{"formula": "Ta2LiKO6", "sg": "R3, no. 146", "xc": "DFT (r2SCAN)", "remark": "doubtful: it includes the strain energy of another functional's geometry", "mixing energy relative to LiTaO3 and KTaO3 in the R3c structure [meV atom⁻¹]": 57.95}